{"compound": "cubic Rh2CuSb", "space_group": "Fm-3m, cubic", "method": "r²SCAN", "ħω_p (intraband, unscreened) [eV]": 5.15, "lowest plasmon energy [eV]": 18.55, "−ε′/ε″ (633 nm)": 0.31, "solar absorptivity of the opaque material [%]": 45, "luminous transmittance of a 10 nm thick film [%]": 37, "⟨ε2^inter⟩ (800–2500 nm)": 23}
{"compound": "monoclinic MgVCl4", "space_group": "P2/m, monoclinic", "method": "r2SCAN+U+rVV10", "hole density-of-states effective mass [m0]": 24, "VB effective density of states at 300 K [cm^-3]": 2.9e+21, "separation of the two highest valence bands in the VBM spin channel [eV]": 0.00}
{"compound": "tetragonal PtPb2", "space_group": "I4/mcm, tetragonal", "method": "r²SCAN", "atomic volume [Å³ per atom]": 23.8}
{"compound": "C10H11NO4", "space_group": "P-1", "method": "r2SCAN+rVV10", "electron band mass [m0]": 3.00}
{"compound": "hexagonal Cu6ZnGe", "space_group": "P-6m2, hexagonal", "method": "r²SCAN", "real part of the dielectric function at 633 nm": -16, "imaginary dielectric function ε2(633 nm)": 11}
{"compound": "rhombohedral RbNa2SbBr6", "space_group": "R3, rhombohedral", "method": "HSE", "calculated minimum direct energy gap [eV]": 4.00, "calculated Eg^SOC [eV]": 3.65, "calculated lowest direct energy gap with spin–orbit effects [eV]": 3.65}
{"compound": "tetragonal ordered ZnSe0.5S0.5", "space_group": "P-4m2, tetragonal", "method": "HSE", "calculated minimum direct energy gap [eV]": 2.76, "calculated Eg^SOC [eV]": 2.67}
{"compound": "orthorhombic Rb3CuCl5", "space_group": "Ibam, orthorhombic", "method": "HSE", "calculated VBM–CBM gap [eV]": 2.27}
{"compound": "monoclinic C16H16", "space_group": "P21/c, monoclinic", "method": "r2SCAN+rVV10", "ΔE(VB1–VB2) [eV]": 0.00}
{"compound": "rhombohedral K3Na3ScBr8", "space_group": "R-3m, rhombohedral", "method": "r2SCAN+rVV10 shifted to the HSE06 gap", "static refractive index n(0)": 1.67, "electronic dielectric constant": 2.80, "refractive index at a wavelength of 589 nm": 1.69, "long-wavelength Δn": 0.019, "double refraction for 589 nm light": 0.017, "direct absorption edge (α = 1 μm⁻¹) [eV]": 1.67}
{"compound": "orthorhombic LaAg6Sn6", "space_group": "Immm, orthorhombic", "method": "r²SCAN", "real part of the dielectric function at 633 nm": -12, "imaginary dielectric function ε2(633 nm)": 24}
{"compound": "tetragonal NbNi4Ge2", "space_group": "P42/mnm, tetragonal", "method": "r²SCAN", "4p orbital population per Ge atom (occupied states)": 3.2, "occupied Ge 4p band center relative to the Fermi level [eV]": -4.35}
{"compound": "Pt2InAl", "space_group": "P63/mmc", "method": "r²SCAN", "spectral reflectance R(λ) at 450 nm [%]": 52, "spectral reflectance R(λ) at 550 nm [%]": 52, "spectral reflectance R(λ) at 633 nm [%]": 57, "spectral reflectance R(λ) at 650 nm [%]": 57}
{"compound": "Cs2Ca2NpS6", "space_group": "C2/m", "method": "r2SCAN+rVV10", "nearest-neighbour bond length d(Np–S) [angstrom]": 2.56, "nearest-neighbour bond length d(Ca–S) [angstrom]": 2.82, "nearest-neighbour bond length d(Cs–S) [angstrom]": 3.45}
{"compound": "orthorhombic CaZn5", "space_group": "Pnma, orthorhombic", "method": "r²SCAN", "perceptual lightness L*": 83, "a* value": 1, "CIE b*": -2, "chroma in the CIE L*a*b* colour space": 2}
{"compound": "triclinic V6O5F19", "space_group": "P1, triclinic", "method": "HSE", "calculated minimum direct energy gap [eV]": 3.58}
{"compound": "tetragonal Y5Ir2Ag", "space_group": "I4/mcm, tetragonal", "method": "r²SCAN", "Bader volume averaged over Y sites [Å3]": 18.7, "Bader volume averaged over Ir sites [Å3]": 33.8, "Bader volume averaged over Ag sites [Å3]": 38.9}
{"compound": "tetragonal Ba2AgZn3Sb4", "space_group": "P-4m2, tetragonal", "method": "r2SCAN+rVV10", "D(EF) [per eV per atom]": 0.25}
{"compound": "monoclinic PdAu5Ga4", "space_group": "C2/m, monoclinic", "method": "r²SCAN", "main component Vzz of the EFG tensor at Pd [×10²¹ V/m²]": 6.98, "Pd-site field-gradient asymmetry parameter": 0.98, "magnitude of e²qQ/h at the Pd site [MHz]": 111, "highest nuclear quadrupole resonance frequency of palladium [MHz]": 29.6}
{"compound": "rhombohedral Mn2Fe3Nb(PO4)6", "space_group": "R3, rhombohedral", "method": "r2SCAN+U shifted to the HSE06 gap", "direct absorption edge (α = 1 μm⁻¹) [eV]": 3.49, "calculated absorption onset relative to the band gap [eV]": 0.07, "direct absorption edge (α = 10 μm⁻¹) [eV]": 4.23, "absorption coefficient at 589 nm from direct transitions [per μm]": 0.00, "ideal solar cell efficiency for a 0.5 μm thick absorber with direct absorption only [%]": 1.2}
{"compound": "orthorhombic IrSbS", "space_group": "Pbca, orthorhombic", "method": "r²SCAN", "ΔHf [eV per atom]": -0.58}
{"compound": "tetragonal Fr4KF5", "space_group": "I4/m, tetragonal", "method": "r2SCAN with spin–orbit coupling", "VB spin splitting [meV]": 0.00, "α (VB spin splitting) [eV Å]": 0.00, "conduction-band spin splitting [meV]": 0.00, "conduction-band spin-splitting coefficient α [eV Å]": 0.00}
{"compound": "LuPo", "space_group": "Fm-3m", "method": "r2SCAN+rVV10", "ΔHf [eV per atom]": -0.83}
{"compound": "RaLa2CoS5", "space_group": "I4/mcm", "method": "r²SCAN", "Bader volume averaged over Ra sites [Å3]": 29.5, "Bader volume averaged over La sites [Å3]": 20.4, "Bader volume averaged over Co sites [Å3]": 12.7, "Bader volume averaged over S sites [Å3]": 27.6}
{"compound": "orthorhombic FeCo3", "space_group": "Imma, orthorhombic", "method": "r²SCAN", "G [GPa]": 111, "E-modulus [GPa]": 281, "lateral contraction ratio ν": 0.27, "density ρ [g/cc]": 8.64, "bulk modulus [GPa]": 203, "Ranganathan–Ostoja-Starzewski anisotropy index": 0.86}
{"compound": "monoclinic C11H15N5O3S", "space_group": "P21, monoclinic", "method": "r2SCAN+rVV10", "avg. Bader charge (C) [e]": 0.55, "avg. Bader charge (H) [e]": 0.19, "avg. Bader charge (O) [e]": -1.15, "avg. Bader charge (N) [e]": -1.11, "avg. Bader charge (S) [e]": 0.12}
{"compound": "orthorhombic Pd3Au2B", "space_group": "Immm, orthorhombic", "method": "r²SCAN", "avg. Bader charge (Pd) [e]": -0.02, "avg. Bader charge (Au) [e]": -0.12, "avg. Bader charge (B) [e]": 0.32}
{"compound": "monoclinic TiTa2VC4", "space_group": "P2/m, monoclinic", "method": "r²SCAN", "Bader volume averaged over Ti sites [Å3]": 7.8, "Bader volume averaged over Ta sites [Å3]": 10.4, "Bader volume averaged over V sites [Å3]": 8.1, "Bader volume averaged over C sites [Å3]": 11.6}
{"compound": "TmCu3S3", "space_group": "R-3", "method": "r²SCAN", "ΔHf [eV per atom]": -1.02}
{"compound": "LaPd2GeSi", "space_group": "I4mm", "method": "r²SCAN", "ΔHf [eV per atom]": -0.92}
{"compound": "Y2NiPd", "space_group": "P21/m", "method": "r²SCAN", "4d orbital population per Y atom (occupied states)": 2.0, "occupied Y 4d band center relative to the Fermi level [eV]": -2.05, "3d orbital population per Ni atom (occupied states)": 8.9, "occupied Ni 3d band center relative to the Fermi level [eV]": -1.74, "4d orbital population per Pd atom (occupied states)": 9.3, "occupied Pd 4d band center relative to the Fermi level [eV]": -3.48}
{"compound": "monoclinic Ti3Te3S", "space_group": "P21/m, monoclinic", "method": "r²SCAN", "calculated VBM–CBM gap [eV]": 0.00}